Computed values

formula  space group  theory  remark  highest phonon wavenumber at q = 0 (without LO–TO splitting) [cm-1]
Cd3PBi  Cmme, No. 67  PET-OMAD-S (machine-learned potential)  without LO-TO splitting  313